DFT results

PBEsol + Landauer transport predicts that Ti at the Σ13 (510)[001] symmetric tilt grain boundary in fcc Cu (substituting for Cu, 1.02 solute atoms per nm²) (remark: the same calculation in r2SCAN missed its lab check on pure metals' clean boundaries; what a magnetic solute adds depends strongly on the functional; the functionals differ on the solute's moment; may not be converged; its magnetic state is unsure) has a specific resistance for spin-up electrons of 0.493 fΩ m² and a spin-down specific resistance of 0.493 fΩ m².
PBEsol + Landauer transport gives Co impurity at the hcp Ru (11-23)[1-100] symmetric tilt GB (replacing Ru, 3.63 solute atoms per nm²) (remark: the same calculation in r2SCAN missed its lab check on pure metals' clean boundaries; the solute changed the boundary's structure; what a magnetic solute adds depends strongly on the functional; the functionals differ on the solute's moment; may not be converged) a specific resistance for spin-up electrons of 1.24 fΩ m² and a spin-down specific resistance of 1.28 fΩ m².
LDA + Landauer transport gives Ni substituting for Al at the Σ5 (310)[001] symmetric tilt grain boundary in CsCl-type RuAl (1.18 solute atoms per nm²) (remark: the same calculation in r2SCAN missed its lab check on pure metals' clean boundaries; what a magnetic solute adds depends strongly on the functional; the functionals differ on the solute's moment; may not be converged; its magnetic state is unsure) a specific resistance for spin-up electrons of 4.50 fΩ m² and a spin-down specific resistance of 4.50 fΩ m².
r²SCAN + Landauer transport gives the Σ3 (112) symmetric tilt grain boundary about the [1-10] axis in CsCl-type NiAl, with Mn substituting for Ni (segregant areal density 2.49 nm^-2) (remark: this method missed its lab check on pure metals' clean boundaries; what a magnetic solute adds depends strongly on the functional; may not be converged) a specific resistance for spin-up electrons of 0.580 fΩ m² and a spin-down specific resistance of 1.40 fΩ m².
LDA + Landauer transport gives the (10-13)[1-210] symmetric tilt grain boundary in AlB2-type TiB2 (remark: the same calculation in r2SCAN missed its lab check on pure metals' clean boundaries; its magnetic state is unsure) a specific resistance for spin-up electrons of 7.61 fΩ m² and a spin-down specific resistance of 7.61 fΩ m².
PBEsol + Landauer transport gives the (31-43) twin interface in hcp Ti (remark: the same calculation in r2SCAN missed its lab check; may depend on the cell's size; its magnetic state is unsure) a specific resistance for spin-up electrons of 5.50 fΩ m² and a spin-down specific resistance of 5.50 fΩ m².
LDA + Landauer transport predicts that cobalt at a Σ7 (321)[-111] symmetrical tilt grain boundary in body-centered cubic tungsten (replacing W, 5.32 solute atoms per nm²) (remark: the same calculation in r2SCAN missed its lab check on pure metals' clean boundaries; the solute changed the boundary's structure; what a magnetic solute adds depends strongly on the functional; the functionals differ on the solute's moment; may not be converged; its magnetic state is unsure) has a specific resistance for spin-up electrons of 2.83 fΩ m² and a spin-down specific resistance of 2.83 fΩ m².
LDA + Landauer transport predicts that the Σ9 (114)[1-10] symmetric tilt grain boundary in rock-salt ZrN (remark: the same calculation in r2SCAN missed its lab check on pure metals' clean boundaries; its magnetic state is unsure) has a specific resistance for spin-up electrons of 4.94 fΩ m² and a spin-down specific resistance of 4.93 fΩ m².
PBEsol + Landauer transport predicts that the bcc W(110) / 2 atomic planes of hcp Ti(0001) / bcc W(110) junction (listed from the bottom up, matched at 15:14:15 surface cells, strained by up to 1.3%, close-packed rows parallel) (remark: the same calculation in r2SCAN missed its lab check on sharp joins of pure metals; an idealized interface; a layer is distorted or partly rebuilt; its magnetic state is unsure) has a specific resistance for spin-up electrons of 3.78 fΩ m² and a spin-down specific resistance of 3.78 fΩ m².
PBEsol + Landauer transport gives the Co impurity in a Σ7 [-111](321) symmetric tilt boundary of FCC Rh (replacing Rh, 1.23 solute atoms per nm²) (remark: the same calculation in r2SCAN missed its lab check on pure metals' clean boundaries; what a magnetic solute adds depends strongly on the functional; may not be converged) a specific resistance for spin-up electrons of 0.983 fΩ m² and a spin-down specific resistance of 1.04 fΩ m².
LDA + Landauer transport predicts that the Σ13 (320) twin boundary in B20 CoSi (remark: the same calculation in r2SCAN missed its lab check on pure metals' clean boundaries; sensitive to the cell, as the crystal has few channels; its magnetic state is unsure) has a specific resistance for spin-up electrons of 90.7 fΩ m² and a spin-down specific resistance of 90.7 fΩ m².
r²SCAN + Landauer transport gives the (032) twin boundary in C54 TiSi2 (with a the shortest axis and c the longest) (remark: this method missed its lab check on pure metals' clean boundaries) a specific resistance for spin-up electrons of 3.47 fΩ m² and a spin-down specific resistance of 3.91 fΩ m².